First-principles data

1. pre-reaction complex of the gas-phase protolysis NbBr5 + (CH3)2NNH2 → Nb(CH3N(CH3)NH)Br4 + HBr, multiplicity: singlet: ωB97X-D3(BJ) distance between the H and Br atoms that become bonded in the reaction 2.69 Å, Mayer bond order of the H–Br bond formed in the reaction 0.00